Calculated properties

Calculations on In2BiO5 (C2/c) with r²SCAN yield a formation enthalpy of -1.50 eV/atom.